First-principles data

DFT-r2SCAN predicts that Y3Mg4Pt4 (Immm) has an interband ε2 (3 eV) of 7.9 and an interband ε2 (5 eV) of 5.1.